Simulation summary

Calculations on Ce incorporated on the Ca sublattice (Ce_Ca) in Al2CaO4 (No. 11) (1 in 4) with PBEsol+SOC yield a total spin magnetic moment of the cell of 1.967 Bohr magnetons, a maximum atom-resolved spin moment of 1.200 Bohr magnetons and a max. abs. orbital moment on a single atom of 0.696 Bohr magnetons.
Calculations on a neutral Li interstitial (Li_i) in pyrite-type N2Pd (No. 205) (48-atom cell, Pd-rich) with TM (remark: doubtful: it includes the strain energy of another functional's geometry) yield an E_f of -0.01 eV.
With r²SCAN, we obtain for the (101) surface of Sc3Zn2In (P4/mmm) (9.5 Å film) a vacuum work function of 3.64 eV.
With BEEF-vdW, we obtain for AgGaZn2 (No. 123) (remark: doubtful: the k-mesh, or the interpolation on it, may be too coarse) a density of states N(E) averaged over approximately EF ± 0.4 eV of 0.276 states/eV per atom.
Calculations on GePt4Sc2Si (No. 38) with rSCAN (remark: doubtful: it includes the strain energy of another functional's geometry) yield a ΔE_mix vs. Cmcm ScPt2Si and Cmcm ScPt2Ge of 3.336 meV per atom.
Calculations on AsAuBaPtSb (No. 129) with r²SCAN yield a density of 10.18 g cm⁻³, an average nearest-neighbor distance of 2.786 Å, an a-axis length of 4.757 Å, a cell parameter along the c axis of 10.47 Å and an average distance from As to its 5 nearest neighbors of 2.719 Å.
Calculations on GeTiV (No. 129) with r²SCAN yield a density of states N(E) averaged over approximately EF ± 0.2 eV of 0.543 states/eV per atom.
With r²SCAN, we obtain for the (11-20) surface of CdHgSSe (No. 156) (4.2 Å film) a calculated band gap of 2.15 eV.
With HSEsol, we obtain for Zn incorporated on the vanadium sublattice (Zn_V) in D022 Al3V (No. 139) (1 in 9) a density of states N(E) averaged over approximately EF ± 0.4 eV of 0.172 states/eV per atom.
Calculations on a neutral Al vacancy (site 3 of 3) in Sc6ZnAl5 (Cmmm) (36-atom cell) with HISS yield a density of states N(E) averaged over approximately EF ± 0.4 eV of 0.395 states/eV per atom.
Calculations on AsHSr (No. 160) with r2SCANh yield a calculated largest eigenvalue gap in the neighborhood of the Fermi level of 1.448 eV and a calculated electronic gap between occupied and empty levels of 1.448 eV.
With LDA+U, we obtain for Ba3MnO9Sn2 (No. 164) a maximum atom-resolved spin moment of 3.002 Bohr magnetons.
With PBEsol, we obtain for K incorporated on the Ba sublattice (K_Ba) (14-fold site) in Ba5Bi3 (No. 193) (1 in 20) a substitution energy of 0.52 eV.
With RPA@r2SCAN, we obtain for B4Nb3V (No. 8) a ΔE_mix vs. Cmcm NbB and Cmcm VB of 41.67 meV per atom.
Calculations on CaGePRh2 (No. 107) with r²SCAN yield a density of states N(E) averaged over approximately EF ± 0.4 eV of 0.471 states/eV per atom.
Calculations on the (110) surface of Co4Ni (No. 87) (11.6 Å film) with r²SCAN (remark: doubtful: it includes the strain energy of another functional's geometry) yield a surface energy σ of 2.71 J m-2.
Calculations on the (111) surface of CmPd3 (No. 221) (7.1 Å film) with PBEsol (remark: not the ground state) yield a vacuum work function of 4.09 eV.
With PET-OMAD-S (machine-learned potential), we obtain for C16Ca5Mg3 (No. 69) (remark: doubtful: the cell and its end members may not have kept one structure) a ΔE_mix vs. P42/mnm MgC2 and P42/mnm CaC2 of 11.75 meV per atom.
Calculations on SrNi3 (R-3m) with SOGGA11 yield a density of states N(E) averaged over approximately EF ± 0.4 eV of 1.250 states/eV per atom, a spin polarization around the Fermi energy of -24.55 % and a maximum atom-resolved spin moment of 0.345 Bohr magnetons.
With PBEsol, we obtain for the (100) surface of SrMgAu5 (I-4m2) (10.7 Å film) a density of states N(E) averaged over approximately EF ± 0.2 eV of 0.363 states/eV per atom.
Calculations on the (100) surface of PSU (No. 129) (14.8 Å film) with LDA (remark: doubtful: it includes the strain energy of another functional's geometry) yield a surface energy σ of 1.61 J m-2.
Calculations on Si incorporated on the P sublattice (Si_P) (site 2 of 2) in H3O6P2Rb (No. 2) (1 in 4) with DD-RSH-CAM (remark: doubtful) yield a calculated largest eigenvalue gap in the neighborhood of the Fermi level of 4.952 eV.
With r²SCAN, we obtain for Si substituting for As (site 4 of 4) in Ga7NP2As4 (P1) (1 in 8) an a-axis length of 3.820 Å, a lattice constant b of 6.656 Å, a cell parameter along the c axis of 11.55 Å, an average of the 4 shortest interatomic distances from the doping site of 2.392 Å and a relative change in mean atomic volume of -0.230 %.
Calculations on P incorporated on the Se sublattice (P_Se) (next to 6 La) in La4Se5Y (No. 139) (1 in 25) with mBEEF (remark: doubtful: it includes the strain energy of another functional's geometry) yield a substitution energy of 0.19 eV.